Simulation summary

amorphous In-Ga-O with In:Ga = 1:2, Ga atom (bonded to 6 O at 1.87 to 2.25 Å), pristine structure from quench run 6
functional: r²SCAN
remark: such values missed their lab check; a learned potential made the glass
⁷¹Ga NMR quadrupolar coupling parameter C_Q: -27.7 MHz
electric field gradient asymmetry parameter: 0.39

amorphous Ga-Zn-O with Ga:Zn = 2:1, Ga atom (bonded to 4 O; 2.42 Å from the defect) at an O vacancy holding two H (charge +2; as one H on metal and a hydroxyl; the missing O was bonded to 2 Ga and 2 Zn; nearest metals Ga at 1.9 Å, Zn at 1.9 Å, Ga at 2.4 Å, Zn at 2.5 Å and Zn at 3.3 Å)
functional: LAK on r2SCAN geometries
remark: such values missed their lab check; a learned potential made the glass
⁷¹Ga NMR quadrupolar coupling parameter C_Q: 22.5 MHz